First-principles data

[GLLB-SC] triclinic ordered Al0.5Ga0.5PTe2Se2 (P1) (remark: doubtful): mh* (harmonic average over directions) = 0.550 m_0